Calculated properties

When the reaction O-H* + HfCl4 → O-HfCl3* + HCl at a full inhibitor layer of benzoic acid (bound by PhCOOH + OH* → C7H5O2* + H2O; 5.0 per nm²) on amorphous HfO2 with 6.7 OH per nm² (1.19 nm² cell, gas at 10 Pa) is calculated with transition-state theory on rev-vdW-DF2//r2SCAN+rVV10 (remark: not checked against measurements; from a constrained structure, not a true saddle; one patch of a glass that a learned potential made; with estimated vibrations), the log10 of the forward rate constant from the adsorbed state (s⁻¹) at 250 °C is -28.6.
We ran transition-state theory on r2SCAN+rVV10 on the reaction N-H* + Hf(NEtMe)4 → N-Hf(NEtMe)3* + HNEtMe (Hf(NEtMe)4 = tetrakis(ethylmethylamido)hafnium) on (111) face of TiN with a complete NH adlayer in the bulk-continuation nitrogen sites (1.47 nm² supercell, gas pressure 10 Pa) (remark: this method missed its lab check on sticking probabilities; from a constrained structure, not a true saddle; with estimated vibrations) and found that its log10 of the site-normalised net rate (s⁻¹) at 150 °C, parallel reactions not considered is -9.4, its log10 of the site-normalised net rate (s⁻¹) at 250 °C, parallel reactions not considered is -9.0, its log10 of the site-normalised net rate (s⁻¹) at 350 °C, parallel reactions not considered is -8.7 and its log10 of the site-normalised net rate (s⁻¹) at 450 °C, parallel reactions not considered is -8.5.
When the reaction Ru(tmm)(CO)3 → Ru(tmm)(CO)2* + CO* (Ru(tmm)(CO)3 = tricarbonyl(trimethylenemethane)ruthenium) at a full inhibitor layer of butanethiol (bound by BuSH → C4H9S* + ½ H2; 6.1 per nm²), less one molecule per cell, on clean (111) facet of Cu (1.48 nm² supercell, gas pressure 10 Pa) is calculated with transition-state theory on r2SCAN+rVV10 (remark: not checked against measurements; from a constrained structure, not a true saddle; the inhibitors move aside, over an unknown barrier; with estimated vibrations), the log10 of the pre-exponential factor for the reaction from the adsorbed state in s⁻¹ at 250 °C is 12.6 and the log10 of the forward rate constant from the adsorbed state (s⁻¹) at 250 °C is -11.2.
We ran transition-state theory on HSE06-D3(BJ)//r2SCAN+rVV10 on bis(ethylcyclopentadienyl)ruthenium adsorbed on a full inhibitor layer of phenol (bound by phenol + OH* → C6H5O* + H2O; 4.1 per nm²), less one molecule per cell, on OH-terminated amorphous SiO₂ (4.1 OH nm⁻²) (lateral cell area: 1.45 nm²) (remark: not checked against measurements; one patch of a glass that a learned potential made; the slab has a lower form; with estimated vibrations) and found that its k_B T² d ln k_des/dT for molecular desorption at 250 °C is 0.82 eV, its log10 k_des (k_des in s⁻¹) for desorption of the intact molecule at 150 °C is 8.4, its log10 k_des (k_des in s⁻¹) for desorption of the intact molecule at 250 °C is 10.3 and its log10 k_des (k_des in s⁻¹) for desorption of the intact molecule at 350 °C is 11.6.